Task: estimate the r2SCAN result for PdAu2Zn6(100) (C2/m, No. 12) (4.2 Å thick film).
Answer: density of states within about 0.2 eV of the Fermi energy 0.396 states/eV per atom